{"formula": "monoclinic barium iodate", "sg": "C2/c", "xc": "r2SCAN", "density [g/cm³]": 4.81, "energy above competing phases [meV/atom]": -142, "cohesive energy [eV/atom]": 3.54, "experimental value": "density = 5.23 g/cm³ (293 K)"}
{"formula": "(As2)(As4S4)", "sg": "P-4m2", "xc": "the Bethe-Salpeter equation (on r2SCAN's bands)", "binding energy of the lowest singlet exciton by the Bethe-Salpeter equation [eV]": 0.229, "separation of the lowest singlet from the first that isn't dark [meV]": 0.000}
{"formula": "triclinic Y3AgCuAuTe6", "sg": "P1", "xc": "HSE06", "computed least direct gap [eV]": 1.65, "density [g/cm³]": 6.23, "energy above competing phases [meV/atom]": 29}
{"formula": "Li2Y6N7", "sg": "R-3m", "xc": "phonons alone in PBEsol, at 300 K", "mean free path of electrons at 300 K [nm]": 4.1}
{"formula": "cubic silver vanadium selenide Ag3VSe4 (1 0 0) surface", "sg": "P-43m", "xc": "r2SCAN+rVV10", "ionization energy [eV]": 4.37}
{"formula": "tetragonal actinium vanadium oxide AcVO3", "sg": "I4/mcm", "xc": "r2SCAN", "net magnetic moment [μB/atom]": 0.00}
{"formula": "tetragonal Mn-Ni-Pt compound MnNi2Pt", "sg": "P4/mmm", "xc": "r2SCAN", "volume [Å³/atom]": 12.6}
{"formula": "tetragonal Ni-Be compound Ni2Be", "sg": "I4/mcm", "xc": "r2SCAN", "volume [Å³/atom]": 9.3}